DFT results

When a surface Zr atom (bonded to 6 O; 1.8 Å below the adsorbate-free surface's top heavy atom) beside intact adsorbed Ta(NMe2)5 on hydroxylated monoclinic ZrO₂(1̄11) surface (4.5 bridging OH/nm²) (at a coverage of 0.75/nm²) is calculated with r2SCAN ΔSCF on r2SCAN+rVV10 geometries (remark: its lab check passed, but had no case like this; at best metastable, as a reacted form is lower; a bond of the surface opens; less sure for a transition metal in a compound), the initial-state part of the Zr 3d5/2 shift (relative to the substrate's own line) is 0.04 eV. We ran r2SCAN ΔSCF on r2SCAN+rVV10 geometries on a Zr atom (in C9H17N2Zr; bonded to 2 N and 5 C, and to Ge of the surface) of the adsorbed product of the step ZrCp(NMe2)3 → Zr(C5H5)(NMe2)2* + NMe2* on Ge(100)-p(2×2) (clean, buckled dimers) (at a coverage of 0.78/nm²) (remark: not checked against measurements; the product may have lower forms; less sure for a transition metal in a compound) and found that its initial-state part of the Zr 3d5/2 shift (relative to Zr bonded to 3 N and 5 C in gaseous ZrCp(NMe2)3) is 2.15 eV.